Computed values

Crystal & Space group & Theory & Energy of mixing from K3TaNb2O9 and Na3TaNb2O9 in the Amm2 structure [meV/atom] \\
\hline
Nb$_2$TaNaK$_2$O$_9$ & No. 6 & PBE & 1.622 \\
Nb$_2$TaNa$_2$KO$_9$ & No. 6 & PBEsol & 0.585 \\